Computed values

[r2SCAN+U shifted to the HSE06 gap] Fe2GeO4 (I41/a): n(E ⊥ c) at 589 nm = 2.08, refractive index n_c at 589 nm = 2.09
[r2SCAN shifted to the HSE06 gap] Al2TeO6 (P321): n(E ⊥ c) at 589 nm = 1.88, refractive index n_c at 589 nm = 1.82